PET-OMAD-S (machine-learned potential) gives AlGaSc₃N₅ (space group Cm) an energy of formation of -1.51 eV per atom.

optB88-vdW predicts that ordered Hf₀.₅Ti₀.₅S₂ (space group P3̄m1) has a bulk modulus of 42 GPa.